Simulation summary

Calculations on a free-standing 2D crystal of BiSb5Se6Te3 with MACE-MPA-0 (machine-learned potential) (remark: doubtful: the cell and its end members may not have kept one structure) yield a mixing enthalpy ΔH_mix with respect to Bi2Se2Te and Sb2Se2Te in the same 2D structure of -2.864 meV atom⁻¹.